{"compound": "tetragonal ordered Ta0.5Nb0.5C", "space_group": "I41/amd, tetragonal", "method": "BEEF-vdW", "cell volume per atom [Å³ per atom]": 11.3}